- orthorhombic Ge2 Lu1 Ru4 Si2 Y1 (space group No. 38): DFT (r2SCAN) mean distance from Lu to its 18 nearest neighbours 3.239 Å